At the r2SCAN level, KLiP2O6 (C2/c, #15) shows a volumetric mass density of 2.42 g/cc, an energy above the lowest-energy combination of other phases of -8 meV per atom and an E_coh of 5.09 eV per atom. At the r2SCAN level, ZnSnO2 (C2/m, #12) shows a volumetric mass density of 5.87 g/cc, an energy above the lowest-energy combination of other phases of 128 meV per atom and an E_coh of 3.99 eV per atom. At the r2SCAN level, GdAl22O34 (P-1, #2) shows a volumetric mass density of 3.53 g/cc, an energy above the lowest-energy combination of other phases of 62 meV per atom and an E_coh of 6.40 eV per atom. At the r2SCAN+rVV10 level, In2SnSe (I-42d, #122) shows a volumetric mass density of 5.45 g/cc, an energy above the lowest-energy combination of other phases of 54 meV per atom, an E_coh of 3.15 eV per atom and a total density of states (TDOS) at EF of 0.00 per eV per atom. At the r2SCAN level, Ta2V2AuC3 (P63/mmc, #194) shows a volumetric mass density of 12.12 g/cc, an energy above the lowest-energy combination of other phases of 40 meV per atom, an E_coh of 7.00 eV per atom and a total density of states (TDOS) at EF of 0.63 per eV per atom. At the r2SCAN level, ScFe10Si2 (Immm) shows a volumetric mass density of 6.74 g/cc, an energy above the lowest-energy combination of other phases of 32 meV per atom, an E_coh of 4.81 eV per atom and a total density of states (TDOS) at EF of 0.54 per eV per atom. At the r2SCAN level, Y5Au2Si2 (Cmce, #64) shows a volumetric mass density of 6.84 g/cc, an energy above the lowest-energy combination of other phases of 34 meV per atom, an E_coh of 4.93 eV per atom and a total density of states (TDOS) at EF of 0.71 per eV per atom. At the r2SCAN level, ErFeC2 (Amm2) shows a volumetric mass density of 8.59 g/cc, an energy above the lowest-energy combination of other phases of 29 meV per atom and a total density of states (TDOS) at EF of 0.40 per eV per atom. As measured, GeSe (Pnma) has a density of 5.6 g/cm³. According to vdW-DF3-opt2, α-GeSe has a volumetric mass density of 5.42 g/cc and an energy above the lowest-energy combination of other phases of 8 meV per atom. At the r2SCAN level, Ta3Ir4Al (P4/mmm, #123) shows a volumetric mass density of 18.09 g/cc, an energy above the lowest-energy combination of other phases of 8 meV per atom, an E_coh of 7.76 eV per atom and a total density of states (TDOS) at EF of 0.25 per eV per atom. According to r2SCAN, Li3BaSn2 (C2/m, #12) has a volumetric mass density of 4.38 g/cc, an energy above the lowest-energy combination of other phases of 45 meV per atom, an E_coh of 2.74 eV per atom and a total density of states (TDOS) at EF of 0.29 per eV per atom. According to r2SCAN, Zr8O3N2 (C2/m, #12) has a volumetric mass density of 6.94 g/cc, an E_coh of 6.75 eV per atom and a total density of states (TDOS) at EF of 0.50 per eV per atom. At the r2SCAN level, Li6Au3Tl (P21/m, #11) shows a volumetric mass density of 8.58 g/cc, an energy above the lowest-energy combination of other phases of 7 meV per atom, an E_coh of 2.61 eV per atom and a total density of states (TDOS) at EF of 0.25 per eV per atom. According to r2SCAN, Rb2LiGaF6 (R-3m, #166) has a volumetric mass density of 4.30 g/cc, an energy above the lowest-energy combination of other phases of -18 meV per atom and an E_coh of 4.22 eV per atom. At the r2SCAN+D4 level, Sb4S3 (Pnma, #62) shows a volumetric mass density of 4.41 g/cc and an energy above the lowest-energy combination of other phases of 74 meV per atom. According to r2SCAN, Sc6SbSe4 (Cmcm, #63) has a volumetric mass density of 4.99 g/cc, an energy above the lowest-energy combination of other phases of 43 meV per atom, an E_coh of 4.88 eV per atom and a total density of states (TDOS) at EF of 0.70 per eV per atom. Experiment gives Na2In2GeSe6 (Cc) a density of 4.38 g/cm³ (monoclinic, calculated from X-ray cell). At the r2SCAN+rVV10 level, Na2In2GeSe6 (Cc, #9) shows a volumetric mass density of 4.37 g/cc, an energy above the lowest-energy combination of other phases of -3 meV per atom and an E_coh of 3.35 eV per atom. According to r2SCAN, Sc3RhSi3 (Pnma, #62) has a volumetric mass density of 4.47 g/cc, an energy above the lowest-energy combination of other phases of -13 meV per atom, an E_coh of 5.52 eV per atom and a total density of states (TDOS) at EF of 0.44 per eV per atom. At the r2SCAN+rVV10 level, KLiGeF6 (P312, #149) shows a volumetric mass density of 3.07 g/cc, an energy above the lowest-energy combination of other phases of 21 meV per atom and an E_coh of 4.33 eV per atom. At the r2SCAN level, GaTiTaO6 (P42nm, #102) shows a volumetric mass density of 6.81 g/cc, an energy above the lowest-energy combination of other phases of 24 meV per atom and an E_coh of 6.49 eV per atom. According to r2SCAN, Sr5Tl3 (I4/mcm, #140) has a volumetric mass density of 5.55 g/cc, an energy above the lowest-energy combination of other phases of 17 meV per atom, an E_coh of 2.32 eV per atom and a total density of states (TDOS) at EF of 0.61 per eV per atom. At the r2SCAN level, Rb2B2Se7 (C2/c) shows a volumetric mass density of 3.89 g/cc, an energy above the lowest-energy combination of other phases of -17 meV per atom and an E_coh of 3.49 eV per atom. At the r2SCAN level, CaSc2Te4 (P2/m, #10) shows a volumetric mass density of 4.78 g/cc, an energy above the lowest-energy combination of other phases of 14 meV per atom and an E_coh of 4.31 eV per atom. At the r2SCAN level, RhCuGa2 (Fm-3m, #225) shows a volumetric mass density of 9.45 g/cc, an energy above the lowest-energy combination of other phases of 146 meV per atom, an E_coh of 4.07 eV per atom and a total density of states (TDOS) at EF of 0.37 per eV per atom. At the r2SCAN level, CdZn3Se4 (P-43m, #215) shows a volumetric mass density of 5.36 g/cc, an energy above the lowest-energy combination of other phases of 14 meV per atom and an E_coh of 2.76 eV per atom. At the r2SCAN level, Li5Cd7 (C2/m) shows a volumetric mass density of 6.09 g/cc, an energy above the lowest-energy combination of other phases of 27 meV per atom, an E_coh of 1.50 eV per atom and a total density of states (TDOS) at EF of 0.25 per eV per atom. According to r2SCAN, NaBiO2 (C2/c, #15) has a volumetric mass density of 7.06 g/cc, an energy above the lowest-energy combination of other phases of -19 meV per atom and an E_coh of 3.74 eV per atom. When Tl3AsSe3 (R3m) is measured, the density is 7.7 g/cm³. At the r2SCAN+rVV10 level, Tl3AsSe3 (Cm) shows a volumetric mass density of 7.14 g/cc, an energy above the lowest-energy combination of other phases of 265 meV per atom, an E_coh of 2.71 eV per atom and a total density of states (TDOS) at EF of 0.02 per eV per atom. At the r2SCAN+rVV10 level, Tb5Ni2Sb (I4/mcm, #140) shows a volumetric mass density of 8.97 g/cc, an energy above the lowest-energy combination of other phases of 9 meV per atom and a total density of states (TDOS) at EF of 0.76 per eV per atom. At the r2SCAN level, CrMoO4 (Cmmm, #65) shows a volumetric mass density of 5.65 g/cc, an energy above the lowest-energy combination of other phases of 17 meV per atom and an E_coh of 5.66 eV per atom. At the rev-vdW-DF2 level, NbSe5 (C2/m, #12) (treated as non-magnetic) shows a volumetric mass density of 5.75 g/cc and a total density of states (TDOS) at EF of 0.359 per eV per atom. When CuInSnSe4 (tetragonal) is measured, the density is 5.7 g/cm³ (experimental). According to r2SCAN, CuInSnSe4 (I-4, #82) has a volumetric mass density of 5.37 g/cc, an energy above the lowest-energy combination of other phases of 6 meV per atom and an E_coh of 3.31 eV per atom.